DFT results

We ran mBEEF on a slab model of the (001) surface of Sc2Zr2N3 (~11 Å thick, indexed on the ordered crystal's axes, outermost Zr replaced by Hf) and found that its work function is 3.69 eV.
When the CoNi2Sn4(1 1 0) surface (No. 12) (thickness t = 3.8 Å) is calculated with HSE03 (remark: doubtful), the net magnetic moment is 0.30 μB per atom.
When Pd3Zn2O8 (No. 12) is calculated with HSE06, the lattice constant a is 9.789 Å, the lattice constant b is 5.903 Å, the lattice constant c is 5.152 Å, the density is 6.586 g/cm³, the mean distance to the nearest neighbour is 1.969 Å and the β of the conventional cell is 101.8 °.
When the In5AsSb4(0 1 0) surface (No. 8) (thickness t = 4.6 Å) is calculated with r2SCAN+D3(BJ)-ATM, the calculated band gap is 1.39 eV.